When the (001) surface of Y3RuCu2 [P4/mmm] is calculated with r²SCAN, the adsorption energy of OH by r2SCAN is -2.08 eV, the adsorption energy of Cl by r2SCAN is -2.90 eV and the adsorption energy of Cl less that of OH by r2SCAN is -0.821 eV.
We ran r²SCAN on a Th3P4-type La₃Te₄(211) slab (slab: large) and found that its adsorption energy of OH by r2SCAN is -2.33 eV.
We ran r²SCAN on a CuNbZr(110) slab [P4/nmm, tetragonal] (slab: large) and found that its adsorption energy of OH by r2SCAN is -2.265 eV.
When Zn₂Cu₁₅La₂ [R-3m, rhombohedral] (slab: large) is calculated with r²SCAN, the adsorption energy of OH by r2SCAN is -1.57 eV.
When Zr₅BN₄ [I4/m, tetragonal] is calculated with r²SCAN (remark: −1.55 eV on another face), the adsorption energy of OH by r2SCAN is -1.331 eV.
When the (010) surface of CuSe2 [Pnnm] is calculated with r²SCAN, the adsorption energy of OH by r2SCAN is 1.28 eV, the adsorption energy of OOH by r2SCAN is 4.49 eV and the adsorption energy of OH less that of OOH by r2SCAN is -3.217 eV.
When a perovskite RhCaO₃(010) slab is calculated with r²SCAN, the adsorption energy of OH by r2SCAN is 0.59 eV, the adsorption energy of OOH by r2SCAN is 3.41 eV and the adsorption energy of OH less that of OOH by r2SCAN is -2.819 eV.
We ran r²SCAN on an InNi₂Tb₂(010) slab [Cmmm, orthorhombic] and found that its adsorption energy of OH by r2SCAN is -1.96 eV, its adsorption energy of Cl by r2SCAN is -2.77 eV and its adsorption energy of Cl less that of OH by r2SCAN is -0.808 eV.
When the (010) surface of KPd4Se2 [Cmmm] is calculated with r²SCAN, the adsorption energy of OH by r2SCAN is 0.42 eV, the adsorption energy of OOH by r2SCAN is 3.56 eV and the adsorption energy of OH less that of OOH by r2SCAN is -3.14 eV.
When MoCeN₂ [Pnma, orthorhombic] is calculated with r²SCAN (remark: −2.43 eV and −2.07 eV on other faces), the adsorption energy of OH by r2SCAN is -2.035 eV.
When a Sn₂Cu(111) slab [Fm-3m, cubic] is calculated with r²SCAN, the adsorption energy of OH by r2SCAN is 0.13 eV, the adsorption energy of OOH by r2SCAN is 3.62 eV and the adsorption energy of OH less that of OOH by r2SCAN is -3.497 eV.
When a PtSe₄(100) slab [P2₁/c, monoclinic] (slab: large) is calculated with r²SCAN, the adsorption energy of OH by r2SCAN is 1.35 eV, the adsorption energy of OOH by r2SCAN is 4.92 eV and the adsorption energy of OH less that of OOH by r2SCAN is -3.566 eV.
We ran r²SCAN on a HfGe(210) slab [Pnma, orthorhombic] (slab: large) and found that its adsorption energy of OH by r2SCAN is -1.34 eV.
When the (001) surface of Ti2CuSb3 [P-4m2] (slab: large) is calculated with r²SCAN, the adsorption energy of OH by r2SCAN is -0.37 eV.
When an AgPrAs₂(411) slab [Pnma, orthorhombic] (slab: large) is calculated with r²SCAN, the adsorption energy of OH by r2SCAN is -0.56 eV.